DFT results

| crystal | space group | case | method | calculated Eg [eV] |
|---|---|---|---|---|
| Ga₄Au₂ReFe | Pmm2, no. 25 | 1:1 superlattice | DFT-r2SCAN | 0.0 |
| GaInSe₃ | R3m, no. 160 | - | M06 | 1.8 |